- CuAu-ordered Ga0.5In0.5P (P-4m2, #115): DFT-PBEsol min. optical phonon freq. at Γ (imag. as negative) 78.45 cm^-1
- SnSiO4 (Cmmm): MACE-MPA-0 (machine-learned potential) min. optical phonon freq. at Γ (imag. as negative) 145.4 cm^-1
- BeMnN2 (P63/mmc, #194): MACE-MPA-0 (machine-learned potential) min. optical phonon freq. at Γ (imag. as negative) -220.7 cm^-1
- wurtzite GaSb (P63mc): PBE+D3(BJ) min. optical phonon freq. at Γ (imag. as negative) 31.87 cm^-1
- Sc2TiAlO6 (P4/mmm): DFT-PBE min. optical phonon freq. at Γ (imag. as negative) -200.8 cm^-1
- marcasite-type RuSb2 (Pnnm), -2.4% biaxial strain in the (001) plane: PET-MAD-S 1.6+D3(BJ) (machine-learned potential) min. optical phonon freq. at Γ (imag. as negative) 96.30 cm^-1
- In2B2N3As (Pmm2): rVV10 min. optical phonon freq. at Γ (imag. as negative) -539.2 cm^-1
- trigonal elemental selenium: rSCAN min. optical phonon freq. at Γ (imag. as negative) 95.10 cm^-1
- FeTi (Pm-3m, #221), +3.6% (001) biaxial strain: PET-OMat-S (machine-learned potential) min. optical phonon freq. at Γ (imag. as negative) 206.5 cm^-1
- Cd2BeS2Se (Imm2): DFT-PBEsol min. optical phonon freq. at Γ (imag. as negative) 55.15 cm^-1, ⟨ε∞⟩ 6.406, zero-frequency electronic refractive index (directional average) 2.531
- Ga3InSe3Te (P3m1, #156), +3% strain applied along the [11-20] axis: PET-OMat-S+D3(BJ) (machine-learned potential) min. optical phonon freq. at Γ (imag. as negative) 15.21 cm^-1
- β-moly disilicide: optB88-vdW min. optical phonon freq. at Γ (imag. as negative) 193.1 cm^-1
- ZrGeO4 (Pmmn): rigid-ion Morse (force field) min. optical phonon freq. at Γ (imag. as negative) -181.4 cm^-1
- CaF2-type cobalt disilicide, -0.75% (111) biaxial strain: DFT-PBEsol min. optical phonon freq. at Γ (imag. as negative) 343.6 cm^-1
- aluminium arsenide (AlAs), -3% (001) biaxial strain: LAK min. optical phonon freq. at Γ (imag. as negative) 374.4 cm^-1
- CdSbS2Br (C2/m), +3% uniaxial strain along [100]: DFT-PBEsol min. optical phonon freq. at Γ (imag. as negative) 32.42 cm^-1, ⟨ε∞⟩ 8.995, zero-frequency electronic refractive index (directional average) 2.999